Calculated properties

Q: What does rev-vdW-DF2 give for H abstraction from CH3CH2I* forming CH3CHI* and H* on Ru(0001) functionalized with 2.5 acac per nm² (1.59 nm² cell, acac: acetylacetonate) (remark: this method missed its lab check on clean surfaces' barriers; the barrier may be too high, as the path starts above the reactants' lowest state)?
A: The activation barrier from the adsorbed reactant is 1.94 eV, the reverse activation barrier from the separately adsorbed products is 0.98 eV and the energy of the transition state relative to the gas-phase reactant is 0.32 eV.

Q: What does HSE give for Ga on Al's site next to a vacancy of N in wurtzite AlN (P63mc) (charge -2, spin 1/2, about Cs symmetry, nucleus: Al with 3 N at 1.99 to 2.01 Å, with the most spin)?
A: The quadrupole coupling eQVzz/h of ²⁷Al is 5.19 MHz, the field-gradient asymmetry η is 0.64, the net spin on the atom (in its Voronoi cell) is 0.228 electrons, the net s spin on the atom (in its PAW sphere) is 0.008 electrons, the net p spin on the atom (in its PAW sphere) is 0.042 electrons and the net d spin on the atom (in its PAW sphere) is 0.023 electrons.